Compound	Space group	Functional	Result
Pd2PtCd	P4/mmm	DFT-r2SCAN	theoretical density 13.57 g/cc; ΔE vs. competing phases 24 meV/atom; E_coh 4.01 eV/atom; density of states at the Fermi level 0.84 per eV per atom
NaBa2TlPo4	I-42m	r2SCAN+rVV10	formation energy from the elements -1.11 eV/atom
BaMg₄P	No. 63	DFT-r2SCAN	volume per atom 24.5 Å3/atom
SrCa₂CdO₄	No. 65	DFT-r2SCAN	volume per atom 14.4 Å3/atom